triclinic NiFe<sub>5</sub>(PO<sub>4</sub>)<sub>6</sub> (space group P1)
functional: r2SCAN+U
average Bader volume of Ni: 8.0 Å³
average Bader volume of Fe: 7.9 Å³
average Bader volume of P: 2.8 Å³
average Bader volume of O: 14.9 Å³

tetragonal Ca<sub>2</sub>Ir<sub>4</sub>Ga<sub>3</sub>Al intermetallic (space group P-4m2)
functional: r2SCAN
average Bader volume of Ca: 13.2 Å³
average Bader volume of Ir: 26.6 Å³
average Bader volume of Ga: 13.8 Å³
average Bader volume of Al: 6.9 Å³

orthorhombic Ta<sub>3</sub>V<sub>3</sub>Rh<sub>2</sub> intermetallic (space group Pmm2)
functional: r2SCAN
average Bader volume of Ta: 15.4 Å³
average Bader volume of V: 11.6 Å³
average Bader volume of Rh: 20.8 Å³

trigonal potassium thorium uranium oxide K<sub>3</sub>ThU<sub>2</sub>O<sub>9</sub> (space group P3m1)
functional: r2SCAN+U
average Bader volume of K: 19.0 Å³
average Bader volume of Th: 18.0 Å³
average Bader volume of U: 14.8 Å³
average Bader volume of O: 16.1 Å³

orthorhombic LaPd<sub>2</sub>Al<sub>10</sub> intermetallic (space group Fmmm)
functional: r2SCAN
average Bader volume of La: 22.1 Å³
average Bader volume of Pd: 24.4 Å³
average Bader volume of Al: 15.2 Å³

hexagonal Ag<sub>3</sub>Zn<sub>3</sub>In intermetallic (space group P6<sub>3</sub>/m)
functional: r2SCAN
average Bader volume of Ag: 18.4 Å³
average Bader volume of Zn: 14.3 Å³
average Bader volume of In: 18.2 Å³

tetragonal yttrium copper antimonide Y<sub>2</sub>Cu<sub>2</sub>Sb (space group P4/mbm)
functional: r2SCAN
average Bader volume of Y: 16.3 Å³
average Bader volume of Cu: 20.3 Å³
average Bader volume of Sb: 32.2 Å³

monoclinic TiPtZn<sub>2</sub> intermetallic (space group P2<sub>1</sub>/m)
functional: r2SCAN
average Bader volume of Ti: 10.0 Å³
average Bader volume of Pt: 22.3 Å³
average Bader volume of Zn: 13.4 Å³